Calculated properties

Task: estimate the RPBE result for Si at the Σ5 (310)[001] symmetric tilt grain boundary in bcc Mo (solute coverage 1.27 atoms/nm²) (remark: the same calculation in r2SCAN missed its lab check).
Answer: segregation energy from its most stable site in bulk Mo (negative if bound) (most stable site) -0.53 eV